1. Ba2Ca2Ni13 (No. 166): r²SCAN (remark: the magnetic order is undecided) total magnetic moment per atom 0.37 μ_B/atom
2. Au4Nb7Pd4Pt12 (No. 12): r²SCAN bulk modulus K 230 GPa